Task: estimate the PBEsol+DMFT result for intermetallic TiMnPtTl (#216).
Answer: theoretical band gap 0.00 eV

Q: What does r²SCANh give for ZnBe₂S₂Se (#36)?
A: The theoretical band gap is 4.16 eV.

Q: What does DD-r²SCANH give for MgTeMoO₆ (#18) (under biaxial strain of +2% in the (001) plane)?
A: The theoretical band gap is 4.94 eV.

Q: What does GW (G0W0@HSE06) give for Ge3SeTe2 (P3m1)?
A: The theoretical band gap is 0.64 eV.

Q: What does HSE give for chromium niobium tungsten nitride (Cr₂NbWN₄) (#156) (under biaxial strain of +1.6% in the (0001) plane)?
A: The theoretical band gap is 0.00 eV.

Task: estimate the WC result for Ag2CuSbTe4 (I-42m).
Answer: theoretical band gap 0.00 eV

Task: estimate the DSH result for scandium oxybromide (#59).
Answer: theoretical band gap 6.45 eV

Task: estimate the LDA result for intermetallic MgTaCu₄ (#216) (under biaxial strain of +1.5% in the (001) plane).
Answer: theoretical band gap 0.00 eV